Calculated properties

Task: estimate the MACE-MPA-0 (machine-learned potential) result for V₃AgZn₈ (P4/mmm, No. 123).
Answer: B0 115 GPa

Task: estimate the PET-OMat-S (machine-learned potential) result for PbTiCSn (P3m1, No. 156).
Answer: B0 65 GPa

Task: estimate the DFT-PBEsol result for InGa₂B₂As₅ (I-4m2, No. 119).
Answer: B0 85 GPa

Q: What does WC give for Cu2CN2 (I4/mmm)?
A: The B0 is 116 GPa.